Within transition-state theory on r2SCAN+rVV10, the reaction [C6H6N]* + Si(NCO)4 → NCO* + [C6H6N]Si(NCO)3 at a full inhibitor layer of aniline (bound by aniline → C6H6N* + ½ H2; 5.4 per nm²), less one molecule per cell, on pristine Cu(111) (cell footprint 1.48 nm², gas pressure set to 10 Pa) (remark: not checked against measurements; a higher saddle may lie on the way; a lower path may exist; an inhibitor lifts off the surface, over an unknown barrier; an unconfirmed saddle; its electronic state is in doubt; the true top may be higher; with estimated vibrations) is found to have a log10(r_net / s⁻¹) per site at 150 °C, competing reactions neglected of -13.8, a log10(r_net / s⁻¹) per site at 250 °C, competing reactions neglected of -11.6 and a log10(r_net / s⁻¹) per site at 350 °C, competing reactions neglected of -10.0.